Simulation summary

* methylated amorphous SiO2 (a model of SiOCH), with 2.8 Si-CH3 and 1.4 OH per nm², reaction C4H12NSi* + NH3 → C4H14N2Si + H* at a full inhibitor layer of bis(dimethylamino)dimethylsilane (bound by SiMe2(NMe2)2 + H* → SiC4H12N* + C2H7N; 0.7 per nm²), 1.45 nm² cell: r2SCAN+rVV10 (remark: one patch of a glass that a learned potential made; the slab may have a lower form) interatomic distance across the newly formed H–O bond in the relaxed product 0.96 Å
* amorphous HfO2 with 6.7 OH per nm², carrying the product of O-H* + RuO4 → O-RuO3(OH)*, reaction RuO3(OH)* + H2 → (RuO3(OH)·H2)* (with its H-H bond parted), simulation cell cross-section 1.19 nm²: r2SCAN+rVV10 (remark: one patch of a glass that a learned potential made) length of the new H-O bond in the product (shorter of two) 0.97 Å, length of the new H-O bond in the product (longer of two) 0.99 Å
* β-Si3N4(0001) with 6.0 OH and 6.0 NH per nm², carrying the product of O-H* + MoO2Br2 → O-MoO2Br* + HBr, reaction MoO2Br* + H2 → MoHOBr(OH)*, simulation cell cross-section 1.50 nm²: r2SCAN+rVV10 (remark: the reference surface relaxed to a lower form; the slab has a lower form) interatomic distance across the newly formed H–O bond in the relaxed product 0.98 Å, interatomic distance across the newly formed Mo–H bond in the relaxed product 1.69 Å
* amorphous WO3 with 4.1 × 10¹⁴ OH/cm² (model of W native oxide), reaction O-H* + MoOCl4 → O-MoCl4(OH)*, simulation cell cross-section 1.46 nm²: r2SCAN+rVV10 (remark: one patch of a glass that a learned potential made; other bonds change too) interatomic distance across the newly formed H–O bond in the relaxed product 0.97 Å, interatomic distance across the newly formed Mo–O bond in the relaxed product 1.83 Å
* amorphous TiO2 with 4.1 OH per nm², reaction C3H9Si* + H2O → C3H10OSi + H* at a full inhibitor layer of (dimethylamino)trimethylsilane (bound by SiMe3(NMe2) + H* → SiC3H9* + C2H7N; 3.4 per nm²), 1.46 nm² cell: r2SCAN+rVV10 (remark: one patch of a glass that a learned potential made) interatomic distance across the newly formed H–O bond in the relaxed product 0.97 Å
* TiN(111), with a full layer of O in the places of the next N, and H on one O in three, carrying the product of Mo(CO)6 → Mo(CO)5* + CO, reaction Mo(CO)5* + H2 → MoH(CO)5* + H* (with that H on an atom that held the fragment), simulation cell cross-section 0.93 nm²: r2SCAN+rVV10 (remark: other bonds change too; the precursor's own reaction is doubtful) interatomic distance across the newly formed H–O bond in the relaxed product 1.02 Å, interatomic distance across the newly formed Mo–H bond in the relaxed product 1.82 Å
* non-crystalline Ta2O5 with 4.7 surface OH groups per square nanometer, reaction C5H13O2Si* + H2 → C5H14O2Si + H* at a full inhibitor layer of trimethoxy(propyl)silane (bound by Si(nPr)(OMe)3 + H* → SiC5H13O2* + CH4O; 1.6 per nm²), simulation cell cross-section 1.27 nm²: r2SCAN+rVV10 (remark: one patch of a glass that a learned potential made; the slab has a lower form) interatomic distance across the newly formed H–O bond in the relaxed product 0.96 Å
* OH-terminated disordered RuO2 layer on Ru(0001) at 3.8 OH/nm², modelling native ruthenium oxide, reaction BuPO3H2 → O2P(OH)Bu* + H* (by O-H scission; BuPO3H2 = butylphosphonic acid), simulation cell cross-section 1.57 nm²: r2SCAN+rVV10 (remark: one patch of a glass that a learned potential made) interatomic distance across the newly formed H–O bond in the relaxed product 1.01 Å
* hydroxylated monoclinic ZrO2(-111) with 4.5 bridging OH nm⁻², reaction C6H11* + H2O → C6H12O + H* at a full inhibitor layer of 3-hexyne (bound by hexyne + H* → C6H11*; 3.0 per nm²), simulation cell cross-section 1.33 nm²: r2SCAN+rVV10 interatomic distance across the newly formed H–O bond in the relaxed product 0.96 Å
* non-crystalline Al2O3 with 7.2 surface OH groups per square nanometer, reaction O-H* + acetone → O-(acetone·H)*, simulation cell cross-section 1.11 nm²: r2SCAN+rVV10 (remark: includes a surface proton's move; one patch of a glass that a learned potential made; the slab has a lower form) interatomic distance across the newly formed H–O bond in the relaxed product 1.02 Å, interatomic distance across the newly formed C–O bond in the relaxed product 1.57 Å